* Ba2ZrSnO6 (Fm-3m): PBEsol (remark: doubtful: the cell and its end members may not have kept one structure) enthalpy of mixing ΔH_mix from the Pm-3m end members BaSnO3 and BaZrO3 -28.93 meV/atom